| formula | case | functional | remark | result |
|---|---|---|---|---|
| amorphous Ga-Zn oxide (Ga:Zn = 2:1) | O atom (neighbours Ga at 1.89 Å (which has 5 O), Ga at 1.90 Å (4 O), Zn at 2.02 Å (4 O), Zn at 2.09 Å (4 O); 3.89 Å from the defect) at an O vacancy (charge +2; the missing O was bonded to 2 Ga and 2 Zn; nearest metals Ga at 2.1 Å, Ga at 2.3 Å, Zn at 2.4 Å, Zn at 2.7 Å and Ga at 3.6 Å), 1 eV broadening, energy scale calibrated to ZnO's measured peak | r2SCAN with half a core hole | such values missed their lab check; a learned potential made the glass | photon energy at which the O K-edge absorption cross section first reaches 0.25 Mb 532.91 eV; intensity-weighted mean energy of the O K-edge absorption (528–548 eV) 539.27 eV; O K-edge XAS peak position (1st of 2 peaks) 536.8 eV; O K-edge absorption peak energy (2nd of 2 peaks) 539.6 eV |
| vacancy of Mo beside O on Se's site in free-standing monolayer 2H-MoSe2 | - | HSE | a lower bound, as the guest's own compounds aren't counted; not checked against measurements | energy of formation when neutral, molybdenum-rich, taking oxygen from O₂ gas 3.96 eV; energy of formation when neutral, selenium-rich, taking oxygen from O₂ gas 2.81 eV |
| Mg_6 supported on single-layer h-BN | unreacted with the surface | HSE06+D3(BJ)//r2SCAN+rVV10 | the same calculation in r2SCAN+rVV10 missed its lab check; a larger cell may hold a lower, longer shape | ΔE(upright or heaped − flat-lying) -0.26 eV |
| amorphous InGaZnO_x (In/Ga/Zn molar ratio 1/4/1) | O atom (bonded to 2 In and 1 Ga; 3.39 Å from the defect) at an O vacancy with one H 3.1 Å away (charge -1; as H on metal; the missing O was bonded to 3 Ga; the metals nearest to the vacant site are Ga at 1.6 Å, Ga at 2.3 Å, Ga at 2.6 Å, Ga at 3.0 Å and Zn at 3.2 Å) | r²SCAN | not checked against measurements; a learned potential made the glass; it may ionize in a larger cell; metals trap two of the electrons, and in HSE06 such forms are almost never as stable as charge +1; includes a lasting rearrangement of the glass; without the cell's charged background, about 0.2 eV higher per unit of positive charge; with the core hole its sign may differ | initial-state O 1s core-level binding energy shift relative to the O average in the defect-free film -0.28 eV; initial-state O 1s core-level binding energy shift relative to the same atom in the defect-free structure -0.20 eV |